Calculated properties

| Compound | Theory | Remark | Result |
|---|---|---|---|
| LaScO3 (100) (Pnma) covered by Zr3O (10-11) (R-3c) | r²SCAN+rVV10 | this method failed a lab check: work of separation | separation work 1.93 J/m² |
| P-3m1 Sc2C(0001) on I-42d AgGaSe2(101) | r²SCAN+rVV10 | this method failed a lab check: work of separation | separation work 2.37 J/m² |
| Fm-3m Rh2P(110) on P-62m TaN(10-11) | r²SCAN+rVV10 | - | separation work 2.88 J/m²; shortest nearest-neighbor distance across the interface 1.99 Å; Φ(Rh2P) − Φ(TaN) 0.83 eV |
| I4/mmm In(101) on P-3m1 Ho2O2Se(0001) | r²SCAN+rVV10 | this method failed a lab check: work of separation | separation work 0.53 J/m² |
| P-421c Pd4Se(100) on R-3m RbLuSe2(10-14) | r²SCAN+rVV10 | this method failed a lab check: work of separation | separation work 1.38 J/m² |
| CrO2 (101) (P42/mnm) covered by MnIr (101) (P4/mmm) | r²SCAN+rVV10 | - | separation work 2.95 J/m²; shortest nearest-neighbor distance across the interface 2.00 Å; Φ(MnIr) − Φ(CrO2) -0.87 eV |
| Pb (111) coating on RuSi (110) (caesium chloride type) | r²SCAN+rVV10 | - | ideal work of separation (W_sep) 1.35 J/m²; Wad (capped at 2γ_metal) 0.93 J/m²; contact angle θ 0 deg; interface distance d_int 2.72 Å |
| AlP (110) (F-43m) covered by GeSe (001) (Pnma) | r²SCAN+rVV10 | - | separation work 0.72 J/m²; shortest nearest-neighbor distance across the interface 2.42 Å; dipole-induced potential shift at the interface -0.64 eV |
| SnS (100) (Pnma) covered by Cu (111) (Fm-3m) | r²SCAN+rVV10 | this method failed a lab check: work of separation | separation work 1.10 J/m² |
| Ta3N5 (001) (Cmcm) covered by Nb (110) (Im-3m) | r²SCAN+rVV10 | this method failed a lab check: work of separation | separation work 3.76 J/m² |
| Ti(0001) on N-ended Ta2N(−12−11) (ε-Fe2N structure) | r²SCAN+rVV10 | this method failed its lab check | ideal work of separation (W_sep) 4.78 J/m²; Wad (capped at 2γ_metal) 4.78 J/m²; contact angle θ 9 deg |
| MoSe2 (0001) (P63/mmc) covered by PdCu3 (111) (Pm-3m) | r²SCAN+rVV10 | this method failed a lab check: work of separation | separation work 1.01 J/m² |
| Cu (001) coating on B-ended Ta2B (001) (CuAl2 type) | r²SCAN+rVV10 | - | ideal work of separation (W_sep) 3.91 J/m²; Wad (capped at 2γ_metal) 3.91 J/m²; contact angle θ 20 deg; interface distance d_int 1.36 Å |
| GaAs (100) (F-43m) covered by SrMoO4 (001) (I41/a) | r²SCAN+rVV10 | - | separation work 0.81 J/m²; shortest nearest-neighbor distance across the interface 2.08 Å; dipole-induced potential shift at the interface -1.08 eV |
| MgO (100) (Fm-3m) covered by Mg2Si (110) (Fm-3m) | r²SCAN+rVV10 | - | separation work 0.49 J/m²; shortest nearest-neighbor distance across the interface 2.10 Å; dipole-induced potential shift at the interface 1.26 eV |
| Fm-3m HfB12(100) on P4/nmm CuMnAs(001) | r²SCAN+rVV10 | - | separation work 3.59 J/m²; shortest nearest-neighbor distance across the interface 2.19 Å; Φ(HfB12) − Φ(CuMnAs) -0.54 eV |